Computed values

[PBEsol on HSE06 geometries] Si (elemental silicon), Ge_Si-N_Si associate, charge 0, spin 1/2, about C3v symmetry, nucleus: Si with 4 Si at 2.35 Å, 3.77 Å from the atom with the most spin, mean of 3 alike (remark: sensitive to the k-mesh; the isotropic part lacks core polarization): Si-29 contact hyperfine constant = -23.4 MHz, ²⁹Si dipolar hyperfine coupling T (A∥ = a_iso + 2T) = -3.53 MHz